Computed values

Calculations on Al2PAs(11-20) surface (R-3m) (slab thickness = 16.4 Å) with DFT-PBE yield a mean density of states in a window of roughly ±0.2 eV centred on E_F of 0.364 states/eV per atom.
Calculations on γ-yttrium pyrosilicate (P2_1/c) with rev-vdW-DF2 yield a theoretical direct gap E_g,dir of 4.962 eV.